First-principles data

Formula; Symmetry; System; Method; Result
BN; No. 187; -; PBEsol; "DOS near E_F (about ±0.2 eV) 0.211 states/eV per atom; mean magnitude of the group velocity on the Fermi surface 8.862 10⁵ m/s; energy difference ΔE with respect to the wurtzite phase 2461 meV per atom"
Cr2CN; No. 187; +1.2% isotropic strain within the (10-10) plane; PBE; DOS near E_F (about ±0.2 eV) 0.468 states/eV per atom
SnZrTe4; -; two-dimensional (2D) nanosheet; WC+SOC; DOS near E_F (about ±0.2 eV) 0.346 states/eV per atom
SbAs; No. 160; +4.5% [11-20]/[0001] shear strain; r²SCAN; "DOS near E_F (about ±0.2 eV) 0.080 states/eV per atom; strain energy 5.601 meV per atom; τ 1.504 GPa"